clean cobalt (0001) surface, reaction Ti(NMe2)3* → Ti(NMe2)2* + NMe2* (further dissociation; following Ti(NMe2)4 → Ti(NMe2)3* + NMe2*; the grafted Ti is bonded to three Co of the surface), 0.84 nm² cell by r2SCAN+rVV10 -> Bader charge of the reacting Co atom at the transition state 0.13 e, Bader charge of the reacting Ti atom at the transition state 1.66 e, Bader charge of the reacting N atom at the transition state -1.12 e